First-principles data

TiZrBa₂S₆ [R3̄m, rhombohedral] | HSE | theoretical band gap 0.65 eV
Mn₂Fe₃VP₆O₂₄ [R3, rhombohedral] | r²SCAN+U shifted to the HSE06 gap | theoretical absorption onset relative to the band gap 0.06 eV | threshold energy for direct absorption of 10 per micrometer 2.70 eV | direct-transition absorption coefficient α(589 nm) 1.2 per μm | theoretical maximum power conversion efficiency of a 0.5 μm thick solar cell from direct absorption 21.0 %
In₂PdLa₈ [Immm, orthorhombic] | r²SCAN | ρλ along the worst axis 31.8 ×10⁻¹⁶ Ω m²
PZT 60/40 (Pb₅Zr₃Ti₂O₁₅) [Cmm2, orthorhombic] | r²SCAN | CBM effective mass 1.40 m0